Compound & Case & Theory & Remark & Result \\
\hline
hydroxylated α-cristobalite SiO$_{2}$(101) (single silanols, 4.9 OH/nm²) & band of the antisymmetric C-H stretch of CH3 bonded to Al (4 modes per cell) at the reacting site after the step O-SiMe3* + AlMe3 → O-AlMe2* + SiMe4 (earlier: SiMe3(NMe2) binds at O-H and loses NMe2 as HNMe2), cell covering 1.6 square nanometres & r2SCAN+rVV10 & not checked against measurements; the product may have lower forms & infrared intensity (per cell, field normal to the surface) 28 km/mol \\
β-Si$_{3}$N$_{4}$(0001) with 6.0 NH$_{2}$/nm² and 6.0 NH/nm² & band of the antisymmetric Si-N stretch of N bonded to Hf and two Si (one mode per cell) at the reacting site after the step N-H* + HfI4 → N-HfI3* + HI, cell covering 1.5 square nanometres & rev-vdW-DF2 & not checked against measurements; the product may have lower forms & infrared intensity (per cell, field normal to the surface) 47 km/mol \\
a-InGaZnO$_{4}$ terminated by OH at an areal density of 6.9 nm⁻² & band of the skeletal bend at O bonded to Al, C and Ga (mixed with the Al-O stretch of O bonded to Al, C and Ga; one mode per cell) at the reacting site before the step O-AlMe(OiPr)* + H2O → O-Al(OH)(OiPr)* + CH4 (earlier: AlMe2(OiPr) monomer binds at O-H and loses Me as CH4), cell covering 1.2 square nanometres & DFT-PBEsol & not checked against measurements; one small patch, and a learned potential made the glass; rough, from few k-points & infrared intensity (per cell, summed over both in-plane directions) 58 km/mol \\
Si0.5Ge0.5(100), with OH on each dimer's Si and H on its Ge, on alternate sides of the row & band of the Ge-H stretch of GeH bonded to Ge and two Si (one mode per cell) at the reacting site after the step O-H* + MoO2Cl2 → O-MoO2Cl* + HCl, 1.2 nm² cell & DFT-PBEsol & not checked against measurements; one random arrangement of the alloy; the product may have lower forms & infrared intensity (per cell, field normal to the surface) 9.3 km/mol \\